{"compound": "Ti3Ga4", "space_group": "Immm", "method": "SevenNet-l3i5 (machine-learned potential)", "remark": "without LO-TO splitting", "ω_max(Γ) [cm-1]": 306}
{"compound": "MgWN2", "space_group": "P63/mmc", "method": "mBJ", "electron effective mass m* [m₀]": 0.49}
{"compound": "Ga3Al4P6As", "space_group": "R3m", "method": "AK13", "calculated minimum vertical band gap [eV]": 2.377}
{"compound": "Hf2CTe", "space_group": "P63/mmc", "method": "PET-MAD-S 1.6 (machine-learned potential)", "C44 [GPa]": 108.4, "ν_H": 0.200, "v_L (polycrystal) [km/s]": 4.854, "speed of sound (shear waves, polycrystal) [km/s]": 2.971, "Debye temperature from elastic constants [K]": 376.7}
{"compound": "SrZrTeO6", "space_group": "P312", "method": "mBJ", "remark": "doubtful", "harmonic mean of the directional hole effective masses [m₀]": 7.180}
{"compound": "CuSiF6", "space_group": "P-1", "method": "r²SCAN", "mean atomic volume [Å³ per atom]": 10.8}
{"compound": "HfZrIn6", "space_group": "P4/mmm", "method": "PBEsol", "ΔE_f [eV per atom]": -0.22}
{"compound": "Ti4CoHg3", "space_group": "P4/mmm", "method": "PET-OMat-S (machine-learned potential)", "remark": "doubtful: it relaxed to a cell whose proportions differ from the given one's by over 8%", "modulus of rigidity (Hill average) [GPa]": 20.37, "E_VRH [GPa]": 57.54, "C11 [GPa]": 152.2, "C12 [GPa]": 84.85, "C13 [GPa]": 92.94, "C33 [GPa]": 140.7}